{"formula": "cubic scandium(III) oxide", "case": "point defect Re_Sc, substitutional site 8a, coordination number 6 with O ligands, mean bond length at the site 2.12 Å", "xc": "r2SCAN with HSE06 band edges", "remark": "spin-orbit coupling matters here, and is left out; less sure for a partly filled d or f shell; the host's gap may be too narrow", "transition level above valence band (+3/+2) [eV]": 1.73, "transition level below conduction band (+3/+2) [eV]": 3.97, "transition level above valence band (+2/+1) [eV]": 2.23, "transition level below conduction band (+2/+1) [eV]": 3.46, "transition level above valence band (+1/0) [eV]": 4.23, "transition level below conduction band (+1/0) [eV]": 1.46}
{"formula": "monoclinic hafnium dioxide", "sg": "P21/c", "case": "H_i–O_i center, total spin moment of 1 μB in the +2 charge state and 0 μB in the +1 charge state, with a metastable structure in the +2 charge state", "xc": "HSE06", "remark": "the pair isn't bound at some charges; one charge is only metastable; the host itself traps this carrier about as well", "transition level above valence band (+2/+1) [eV]": 0.01, "transition level below conduction band (+2/+1) [eV]": 5.71}
{"formula": "β-gallia", "case": "Cl_O–Fe_Ga center, most favourable atomic arrangement for each defect charge", "xc": "HSE06", "remark": "not checked against measurements", "transition level above valence band (+1/0) [eV]": 3.00, "pressure coefficient of the transition level's height above the valence band (+1/0) [meV/GPa]": 15, "pressure coefficient of the transition level's depth below the conduction band (+1/0) [meV/GPa]": 31}
{"formula": "tetragonal AlGaSb2", "sg": "P-4m2", "case": "point defect B_i, alloy with ordered site occupancies", "xc": "HSE06", "remark": "a lower state may be missing; the guest may have taken a host atom's site; spin-orbit coupling matters here, and is left out; this method missed its lab check", "transition level above valence band (+1/-1) [eV]": 0.76, "transition level below conduction band (+1/-1) [eV]": 0.33}
{"formula": "orthorhombic ZnMgO2", "sg": "Pmc21", "case": "point defect Si_O, ordered alloy, 2a site coordinated by 2 Mg and 2 Zn at an average distance of 1.98 Å", "xc": "DD-RSH-CAM", "remark": "an unsure finite-size correction; the host's gap may be too wide", "transition level above valence band (+6/+5) [eV]": 2.51, "transition level below conduction band (+6/+5) [eV]": 3.22}
{"formula": "Ir interstitial in a-ZrSiO4", "case": "mean over the most stable site of each cell", "xc": "DD-PBE0 on r2SCAN geometries", "remark": "not checked against measurements; a learned potential made the glass", "transition level above valence band (+3/+2) [eV]": 2.78, "transition level above valence band (+2/+1) [eV]": 3.14, "transition level above valence band (+1/0) [eV]": 4.53, "transition level above valence band (0/-1) [eV]": 4.61}
{"formula": "C-type yttrium(III) oxide", "case": "Si_Y–Zr_Y center, most favourable atomic arrangement for each defect charge", "xc": "r2SCAN", "remark": "the pair may not be bound; its two charges lie on unlike sites or axes; not checked against measurements", "transition level above valence band (+2/0) [eV]": 3.60, "pressure coefficient of the transition level's height above the valence band (+2/0) [meV/GPa]": 29, "pressure coefficient of the transition level's depth below the conduction band (+2/0) [meV/GPa]": -2}
{"formula": "tetragonal zirconium orthosilicate", "sg": "I41/amd", "case": "vanadium on the silicon site", "xc": "G0W0@r2SCAN + r2SCAN relaxation energies", "remark": "less sure for a partly filled d or f shell; the host's gap may be too narrow; not converged with the cell's size; not checked against measurements", "transition level above valence band (+1/0) [eV]": 3.67}
{"formula": "c-indium sesquioxide", "case": "point defect Os_In, In site surrounded by 6 O atoms averaging 2.18 Å away, m_tot(q = +2) = 3 μB, m_tot(q = +1) = 2 μB", "xc": "r2SCAN", "remark": "this method missed its lab check", "transition level above valence band (+2/+1) [eV]": 1.57, "transition level below conduction band (+2/+1) [eV]": 0.10}
{"formula": "ζ-niobia", "case": "point defect F_i", "xc": "r2SCAN with HSE06 band edges", "remark": "a lower state may be missing; the host's gap is unsure; the carriers probably lie mostly on the host's atoms; the guest may have taken a host atom's site", "transition level above valence band (+2/+1) [eV]": 1.95, "transition level below conduction band (+2/+1) [eV]": 2.11, "transition level above valence band (+1/-1) [eV]": 2.05, "transition level below conduction band (+1/-1) [eV]": 2.02}
{"formula": "an extra Rh atom in amorphous HfAl2O5", "case": "mean over cells' lowest sites", "xc": "r2SCAN", "remark": "not checked against measurements; a learned potential made the glass", "transition level above valence band (+3/+2) [eV]": 1.17, "transition level above valence band (+2/+1) [eV]": 1.62, "transition level above valence band (+1/0) [eV]": 2.83, "transition level above valence band (0/-1) [eV]": 3.13}
{"formula": "BN", "sg": "F-43m", "case": "interstitial B, net spin 1 μB at charge 0 and 0 μB at charge -1", "xc": "r2SCAN", "remark": "this method missed its lab check", "transition level above valence band (0/-1) [eV]": 3.95, "transition level below conduction band (0/-1) [eV]": 1.04}
{"formula": "Ga7AlAs8", "sg": "F-43m", "case": "Mo on Ga's site, an ordered alloy, on the 4a site with 4 As neighbours at a mean 2.46 Å", "xc": "DD-RSH-CAM", "remark": "spin-orbit coupling matters here, and is left out; less sure for a partly filled d or f shell", "transition level above valence band (+1/0) [eV]": 0.97, "transition level below conduction band (+1/0) [eV]": 0.74, "transition level above valence band (0/-1) [eV]": 1.34, "transition level below conduction band (0/-1) [eV]": 0.37}
{"formula": "zinc-blende InP", "sg": "F-43m", "case": "Ag on In's site, net spin 1 μB at charge -1 and 0 μB at charge -2", "xc": "HISS", "remark": "this method missed its lab check", "transition level above valence band (-1/-2) [eV]": 0.76, "transition level below conduction band (-1/-2) [eV]": 0.97}
{"formula": "ceria (CeO2)", "sg": "Fm-3m", "case": "vanadium (V, which isn't a vacancy) on Ce's site", "xc": "r2SCAN with HSE06 band edges", "remark": "less sure for a partly filled d or f shell; r2SCAN misplaces the host's 4f levels; the host's gap may be too narrow; this method missed its lab check", "transition level above valence band (+2/+1) [eV]": 0.58, "transition level below conduction band (+2/+1) [eV]": 3.04, "transition level above valence band (+1/-1) [eV]": 2.87, "transition level below conduction band (+1/-1) [eV]": 0.76}
{"formula": "β-silicon nitride", "case": "point defect C_Si, net magnetization 1 μB (q = +1), 0 μB (q = 0)", "xc": "DD-r2SCAN", "transition level above valence band (+1/0) [eV]": 1.17, "transition level below conduction band (+1/0) [eV]": 5.78}
{"formula": "cubic gallium(III) arsenide", "case": "Ga_As–S_As center, most favourable atomic arrangement for each defect charge", "xc": "HSE06", "remark": "the spin is unsure", "transition level above valence band (+1/0) [eV]": 0.24, "pressure coefficient of the transition level's height above the valence band (+1/0) [meV/GPa]": -7, "pressure coefficient of the transition level's depth below the conduction band (+1/0) [meV/GPa]": 124}
{"formula": "cuprite dicopper oxide", "case": "point defect Ir_Cu", "xc": "HSE06", "remark": "spin-orbit coupling matters here, and is left out; less sure for a partly filled d or f shell", "transition level above valence band (+1/0) [eV]": 0.45, "transition level below conduction band (+1/0) [eV]": 1.58, "transition level above valence band (0/-1) [eV]": 1.44, "transition level below conduction band (0/-1) [eV]": 0.59}
{"formula": "diamond cubic Si", "sg": "Fd-3m", "case": "Pt on Si's site next to Se on Si's site, in its lowest form at each charge", "xc": "DD-r2SCAN", "remark": "the spin is unsure", "transition level above valence band (+1/0) [eV]": 0.71, "pressure coefficient of the transition level's height above the valence band (+1/0) [meV/GPa]": -3, "pressure coefficient of the transition level's depth below the conduction band (+1/0) [meV/GPa]": -14}
{"formula": "Pb_Mo in free-standing monolayer 2H-MoS2", "xc": "dielectric-dependent range-separated hybrid r2SCAN", "remark": "the same atoms are lower as another defect; such values missed their lab check", "transition level above valence band (+1/0) [eV]": 0.71, "transition level below conduction band (+1/0) [eV]": 2.04, "transition level relative to the vacuum level (+1/0) [eV]": -5.94, "transition level above valence band (0/-1) [eV]": 1.55, "transition level below conduction band (0/-1) [eV]": 1.21, "transition level relative to the vacuum level (0/-1) [eV]": -5.11}
{"formula": "Co on Mo's site beside a vacancy of Se in free-standing monolayer 2H-MoSe2", "xc": "dielectric-dependent range-separated hybrid r2SCAN", "remark": "such values missed their lab check", "transition level above valence band (+1/0) [eV]": 0.65, "transition level below conduction band (+1/0) [eV]": 1.79, "transition level relative to the vacuum level (+1/0) [eV]": -5.34, "transition level above valence band (0/-1) [eV]": 1.55, "transition level below conduction band (0/-1) [eV]": 0.88, "transition level relative to the vacuum level (0/-1) [eV]": -4.43}
{"formula": "Pb2ZrTiO6", "sg": "R3m", "case": "Rh on Ti's site", "xc": "G0W0@r2SCAN + r2SCAN relaxation energies", "remark": "less sure for a partly filled d or f shell; the host's gap is unsure; not converged with the cell's size; not checked against measurements", "transition level above valence band (0/-1) [eV]": 1.33}
{"formula": "Mg3CdTe4", "sg": "P-43m", "case": "interstitial Pt, an ordered alloy", "xc": "G0W0@r2SCAN + r2SCAN+rVV10 relaxation energies", "remark": "a lower state may be missing; spin-orbit coupling matters here, and is left out; less sure for a partly filled d or f shell; the host's gap may be too narrow; not converged with the cell's size; not checked against measurements", "transition level above valence band (+1/0) [eV]": 0.95}
{"formula": "zinc-blende aluminum arsenide", "sg": "F-43m", "case": "point defect H_i, net magnetization 1 μB (q = 0), 0 μB (q = -1)", "xc": "HISS", "remark": "one charge is never the lowest (negative U); this method missed its lab check", "transition level above valence band (0/-1) [eV]": 0.65, "transition level below conduction band (0/-1) [eV]": 1.73}